formula  system  theory  remark  result
Nb-doped antipolar o-ZrO2 (Pbca) with 12.5% Nb and 3.12% compensating vacancies, both as fractions of the cation sites  zero stress, one Zr27Nb4O64 special quasirandom structure (SQS)  r²SCAN+rVV10  -  Nb effective coordination number 6.2; d_mean(Nb), bond length 2.034 Å; Zr effective coordination number 6.8; d_mean(Zr), bond length 2.145 Å; O effective coordination number 3.3; d_mean(O), bond length 2.125 Å
an O vacancy near the interface of SiO2 on Si0.75Ge0.25(001) strained to Si  0.9 Å into the Si0.75Ge0.25 from interface 1, total charge 0, reaction: Si-Si + H2O → Si-OH + H-Si  DFT-HSE06  one path at one site in one model; not checked against measurements  initial-state energy on the reaction path, measured from the bare neutral site and isolated H2O -0.01 eV; energy of the transition state with respect to the neutral site plus free H2O 0.95 eV; final-state energy relative to the isolated neutral site and gas-phase H2O -0.64 eV